Formula	Case	Functional	Remark	Result
AbC/CbA-stacked HfSSe over SnS2 (S, Hf and Se planes from the bottom up)	anion positions in capital letters, lowest plane first, strained to remove the lattice mismatch	LDA	not checked against measurements	E − E(AbC AcB) 50.73 meV per unit cell; van der Waals gap (distance between facing atomic planes) 3.484 Å; change in electrostatic potential from the bottom vacuum to the top vacuum -127.7 mV
a bilayer of BiTeBr (Br-Bi-Te from the bottom) on BiTeBr (Te-Bi-Br from the bottom) midway between AbC AcB and AbC BaC stacking	sites lettered from the bottom, anions in capitals	HSE06-D3(BJ) on r²SCAN+rVV10 geometries	not checked against measurements; sensitive to the layer spacing, which this method didn't relax	E − E(AbC AcB) 26.28 meV per unit cell
AbC/CbA-stacked ZrSSe over PtSe2 (S, Zr and Se planes from the bottom up)	anion positions in capital letters, lowest plane first, strained to remove the lattice mismatch	r²SCAN+rVV10	not checked against measurements	E − E(AbC AcB) 61.92 meV per unit cell; van der Waals gap (distance between facing atomic planes) 3.651 Å; change in electrostatic potential from the bottom vacuum to the top vacuum -215.1 mV
a bilayer of PtSSe (S-Pt-Se from the bottom) on PtS2 with its upper layer shifted 5/6 of the cell's long diagonal from AbC CbA stacking	sites lettered from the bottom, anions in capitals, strained to a common lattice, AbC AcB is at 1/3	r²SCAN+rVV10	not checked against measurements	E − E(AbC AcB) 72.88 meV per unit cell; van der Waals gap (distance between facing atomic planes) 3.390 Å; change in electrostatic potential from the bottom vacuum to the top vacuum 701.4 mV
monolayer ZrSSe on monolayer SnS2, Se-Zr-S from the bottom, in the stacking halfway between AbC AcB and AbC BaC	anion positions in capital letters, lowest plane first, strained to remove the lattice mismatch	HSE06-D3(BJ) on r²SCAN+rVV10 geometries	not checked against measurements; sensitive to the layer spacing, which this method didn't relax	E − E(AbC AcB) 15.75 meV per unit cell
antiparallel bilayer of MgBr2 on ZrSe2 with its upper layer shifted 5/12 of the cell's long diagonal from AbC CbA stacking	upper-case anion and lower-case cation sites, lettered from below, strained to a common lattice, AbC AcB located at 1/3	r²SCAN+rVV10	not checked against measurements	E − E(AbC AcB) 8.18 meV per unit cell; van der Waals gap (distance between facing atomic planes) 3.297 Å; change in electrostatic potential from the bottom vacuum to the top vacuum 114.9 mV
a bilayer of PtSSe (Se-Pt-S from the bottom) on HfS2 in AbC CbA stacking	sites lettered from the bottom, anions in capitals, strained to a common lattice	rev-vdW-DF2	not checked against measurements; sensitive to the choice of valence shells	E − E(AbC AcB) 72.60 meV per unit cell; van der Waals gap (distance between facing atomic planes) 3.596 Å
a bilayer of SnSSe (S-Sn-Se from the bottom) on PtSe2 with its upper layer shifted 5/12 of the cell's long diagonal from AbC CbA stacking	sites lettered from the bottom, anions in capitals, strained to a common lattice, AbC AcB is at 1/3	r²SCAN+rVV10	not checked against measurements	E − E(AbC AcB) 8.48 meV per unit cell; van der Waals gap (distance between facing atomic planes) 3.133 Å; change in electrostatic potential from the bottom vacuum to the top vacuum 396.0 mV